* BiCu2In2Sb (P-4m2, #115), at 4 GPa: PBEsol (remark: doubtful: the k-mesh, or the interpolation on it, may be too coarse) near-Fermi-level density of states (DOS, window half-width ≈ 0.2 eV) 0.484 states/eV per atom
* K2Pd (P6/mmm): WC near-Fermi-level density of states (DOS, window half-width ≈ 0.2 eV) 0.315 states/eV per atom, average electron speed at the Fermi level 6.999 10⁵ m/s
* Al2PbRb2Sn (P4mm, #99), lattice fixed to that of Rb2In2PbSn: PBEsol (remark: doubtful) near-Fermi-level density of states (DOS, window half-width ≈ 0.2 eV) 0.339 states/eV per atom
* CdRhSi2 (P4/nmm, #129): HSE06 near-Fermi-level density of states (DOS, window half-width ≈ 0.2 eV) 0.265 states/eV per atom